Simulation summary

B3LYP-D4/C-PCM predicts that the H3PO4-mediated splitting of the Zr–O bond in the Zr(OH)3-OSi(OH)3 cluster model of zirconium silicate in aqueous media (3 added explicit waters, c(etchant) = 1 mol/L, via initial addition of the new group to the metal) (remark: this method missed its lab check; the metal has fewer neighbors than in many solids, so may react far more easily than its film; the metal may hold too few waters; ωB97M-V's barriers on metals are below measured ones; forms with a further bridge, which can be much lower, were left out) has a Gibbs energy rise at 25 °C (between the two points that set ωB97M-V's barrier) of 55.0 kJ/mol.

HSE gives a pair made of a hydrogen interstitial and a gallium atom occupying a silicon lattice site in α-quartz SiO2 in P3_221 (charge -1, spin 1/2, about C1 symmetry, nucleus: Si with 4 O at 1.57 to 1.63 Å, 3.23 Å from the atom with the most spin) (remark: this charge is never the stable one; the isotropic part lacks core polarization) an isotropic ²⁹Si hyperfine coupling a of -15.4 MHz and an axial ²⁹Si hyperfine coupling b (A∥ = a + 2b) of -1.38 MHz.

LAK with a full core hole on r2SCAN geometries predicts that an O atom (neighbours Ga at 1.89 Å (which has 4 O), Zn at 2.10 Å (4 O), In at 2.24 Å (6 O), In at 2.27 Å (6 O)) in amorphous In-Ga-Zn oxide (In:Ga:Zn = 5:1:3) (defect-free, quenched sample 3, 1 eV broadening, energy scale calibrated to ZnO's measured peak) (remark: such values missed their lab check; a learned potential made the glass) has an onset of the O K-edge absorption (where the cross-section reaches 0.25 Mb) of 531.99 eV, a centroid of the O K-edge absorption (over 528 to 548 eV) of 538.21 eV, a peak energy of the O K-edge absorption (1st of 2 peaks) of 534.7 eV and a peak energy of the O K-edge absorption (2nd of 2 peaks) of 538.4 eV.

HSE predicts that N on Ge's site in diamond-cubic Ge in Fd-3m (remark: a further charge may be stable; this method missed its lab check) has a highest stable charge of 0.00 e and a lowest stable charge of -1 e.

ωB97M-V//ωB97X-D3(BJ) gives the gas-phase protolysis Ru(dmpd)2 + HCOOH → Ru(HCOO)(dmpd) + Hdmpd (Hdmpd: 2,4-dimethyl-1,3-pentadiene, dmpd: 2,4-dimethylpentadienyl) (remark: this method missed its lab check on transition metals' reaction enthalpies) a reaction enthalpy at 298 K of 76.9 kJ/mol, a Gibbs energy of reaction at 100 °C and 1 bar of 51.3 kJ/mol, a Gibbs energy of reaction at 200 °C and 1 bar of 45.1 kJ/mol, a Gibbs energy of reaction at 300 °C and 1 bar of 39.0 kJ/mol and a Gibbs energy of reaction at 400 °C and 1 bar of 33.1 kJ/mol.

PBE0-D3(BJ)//ωB97X-D3(BJ) gives the gas-phase dissociative electron attachment e⁻ + CoOF → CoF + O⁻ (remark: not checked against measurements; a ground state's spin is unsure) a thermochemical threshold energy at 0 K of 3.02 eV.

HSE gives a vacancy of In in zinc-blende InP in F-43m (charge -1, spin 1, about C2v symmetry, nucleus: P with 4 In at 2.56 to 2.57 Å, 4.09 Å from the atom with the most spin, mean of 4 alike) (remark: a lower, rearranged state exists; the ground state is unsure) a net spin on the atom (in its Voronoi cell) of 0.041 electrons, a net s spin on the atom (in its PAW sphere) of 0.002 electrons and a net p spin on the atom (in its PAW sphere) of 0.024 electrons.

r2SCAN ΔSCF on r2SCAN+rVV10 geometries gives a Si atom (in H8NSi3; bonded to 3 H and N; Si-N 1.77 Å) of reacted trisilylamine (split into H8NSi3 (on O and Zn) and H (on Ga)) on bare amorphous InGaZnO4 (coverage 0.86 per nm²) (remark: its lab check passed, but had no case like this; one small patch, and a learned potential made the glass; other products may be lower) a core-level Si 2p3/2 binding energy (from the vacuum level of the adsorbate-free surface, calibrated to one measured line) of 107.65 eV.

ωB97M-V//r2SCAN+rVV10 predicts that the reaction Al* + 3 F* + 2 HNMe2(g) → Al vacancy + AlF(NMe2)2(g) + 2 HF(g) at a top Al atom (originally bonded to 4 F and 2 O) on amorphous AlOF (in a rebuilt form of the surface, 1.39 nm² cell) (remark: r2SCAN+rVV10 missed its lab check on which materials etch; one site of one small amorphous model) has an overall reaction energy per atom removed of 7.35 eV.

GGA-PBEsol predicts that P21/c ZrO2 with 12.5% of the cations replaced by Nd, charge-balanced by O vacancies at 3.12% site concentration (zero external stress, random alloy modelled by one Zr28Nd4O62 SQS) (remark: not checked against measurements) has a shortest edge of the pseudocubic cell of 5.192 Å, a middle edge of the pseudocubic cell of 5.250 Å and a longest edge of the pseudocubic cell of 5.338 Å.

r²SCAN gives a vacancy of O next to interstitial H in HfO2 in Pca21 (charge +1, at a 3-fold site of O, C1 symmetry, local vibrational mode: the highest of 3) (remark: the H fills the vacancy) an isotope shift of the harmonic wavenumber (D in place of the defect's H) of -369.4 cm-1 and a harmonic H/D wavenumber ratio (D in place of the defect's H) of 1.392.

ωB97X-D3(BJ) gives an intermediate of the gas-phase addition MoO2I2 + HCHO → Mo(HCOO)(OH)I2 (singlet, whose only reacting bonds are the old H-C and the new C-O) a H-C distance (bond that the reaction breaks) of 1.10 Å, a H-C Mayer bond order (bond that the reaction breaks) of 0.93, a H-O distance (bond that the reaction forms) of 3.96 Å, a H-O Mayer bond order (bond that the reaction forms) of 0.00, a C-O distance (bond that the reaction forms) of 1.42 Å and a C-O Mayer bond order (bond that the reaction forms) of 0.85.